monoclinic Au$_2$Cu in C2/m, #12 by DFT (r2SCAN) → mean distance from the Cu site to its 12 nearest neighbours 2.799 Å
orthorhombic Al$_2$SSe$_2$ in Imm2, #44 by PET-OMAD-S (machine-learned potential) → shear modulus (Hill average) 17.59 GPa, Young's modulus (Hill average) 43.31 GPa, Poisson's ratio (Hill average) 0.231, longitudinal speed of sound in a polycrystal 3.828 km/s, transverse speed of sound in a polycrystal 2.263 km/s, elastic Debye temperature 260.2 K